Task: estimate the RPBE result for the (001) surface plane of TiPt₅Si (No. 123) (remark: on (001), nearest to Pt and Si).
Answer: barrier to splitting gaseous CO2 in RPBE 0.66 eV and transition-state energy for splitting CO2 in RPBE 0.66 eV

Task: estimate the r2SCAN meta-GGA result for Hf₃Ti₃BBi₂ (No. 189).
Answer: volume 19.0 Å³/atom

Q: What does r²SCAN, for its lowest face give for Zr3TaC4 (Pm-3m)?
A: The surface energy is 1.64 J/m² and the work function is 3.52 eV.

Q: What does r2SCAN meta-GGA give for Zn2NHF2 (Cc)?
A: The density is 3.89 g/cm³, the energy above competing phases is 51 meV/atom and the cohesive energy is 3.36 eV/atom.

Task: estimate the r2SCAN meta-GGA result for YCu₃Au₂ (No. 160).
Answer: shear modulus 43 GPa and Young's modulus 115 GPa

Task: estimate the G0W0 with spin-orbit coupling result for Ba2AcZr3AsO8 (P4mm).
Answer: calculated band gap 1.93 eV

Q: What does r²SCAN+U give for LiFeSb2O7 (Pnna)?
A: The magnetic moment is 0.00 μB/atom.

Q: What does r2SCAN meta-GGA give for PtGe₃O₈ (No. 3)?
A: The formation energy is -1.48 eV/atom.